HSE12s gives a (010)-oriented ScCr2Te4 surface in C2/m (d_slab = 9.9 Å) a magnetic moment per atom of 1.00 μB per atom.
GGA-PBEsol gives I substituting for Se in Pd5Se2 in P-1 (1 in 8) a density of electronic states g(E) within roughly 0.4 eV on either side of the Fermi level of 0.659 states/eV per atom.
HSE predicts that a substitutional titanium impurity at the niobium site (Ti_Nb) in eta-Nb3Cr3C (on 1 of 12 sublattice sites) has a ΔE_sub of -0.15 eV.
optPBE-vdW predicts that a (0001)-oriented Ba3MnN3 surface in P6_3/m (d_slab = 10.9 Å) has a magnetic moment per atom of 0.14 μB per atom.
AM05 predicts that a substitutional tantalum impurity at the tungsten site (Ta_W) in WZn6 in Fm-3m (on 1 of 4 sublattice sites) (remark: doubtful: it includes the strain energy of another functional's geometry) has a ΔE_sub of 0.45 eV.
GGA-PBEsol gives Na2Cu2CrTe4 in C2/m a polycrystalline longitudinal elastic wave velocity vl of 2.985 km s⁻¹, a S-wave velocity of the polycrystalline material of 1.436 km s⁻¹ and a Debye temperature (elastic) of 167.7 K.
GGA-PBEsol gives a substitutional tin impurity at the tantalum site (Sn_Ta) in β-Li3TaO4 (on 1 of 4 sublattice sites) a net spin magnetic moment per cell of 1 μ_B and a largest local magnetic moment (spin contribution) of 0.242 μ_B.
r²SCAN predicts that neutral zinc on the cobalt site (Zn_Co) in spinel ZnCo2O4 (periodic cell with 28 atoms) has a mean outward displacement of first-shell atoms from the defect site of 0.128 angstrom and a largest displacement magnitude among host-lattice atoms of 0.157 angstrom.